Cs₂TeO₄ (space group I4/mmm, #139) by r2SCAN => ρ_calc 5.947 g/cm3, nearest-neighbor distance averaged over all atoms 2.209 angstrom, a-axis lattice constant 4.052 angstrom, lattice parameter c 15.56 angstrom, ⟨d⟩ from the Cs site to its 9 NNs 3.109 angstrom
BeZnSe₂ (space group I-42d, #122) by HSE06 => ρ_calc 4.857 g/cm3, nearest-neighbor distance averaged over all atoms 2.297 angstrom, a-axis lattice constant 5.447 angstrom, lattice parameter c 10.71 angstrom, avg. distance from Se to its 4 NNs 2.350 angstrom